## tetragonal Hf₂Ag [I4/mmm]
r2SCAN results
E_f: -0.11 eV per atom

## rhombohedral Y₃ZrO₆ [R-3], (0001)-oriented surface
r²SCAN+rVV10 results
remark: may be polar
surface energy σ: 1.27 J/m2

## orthorhombic Sc₄As₃S [Cmmm]
r²SCAN+rVV10 results
volume: 19.6 A^3/atom

## hexagonal PrAg₂Al₃ [P6/mmm]
r2SCAN results
E_f: -0.40 eV per atom

## Zr5N4 [P-3m1], (10-12) surface
r2SCAN results
work function Φ: 2.83 eV

## orthorhombic Ba₃WN₄ [Pbca]
r²SCAN+rVV10 results
shear modulus G: 23 GPa
elastic modulus (E): 60 GPa

## Sr2CoSi2O7 [P-421m], (101) surface
r²SCAN+U results
H₂O adsorption energy: -1.20 eV

## scheelite-type SrMoO₄
r2SCAN results
depth of the electron polaron state below the conduction band minimum: 1.76 eV
EST (electron): 0.75 eV
depth of the self-trapped electron level on Mo: 1.76 eV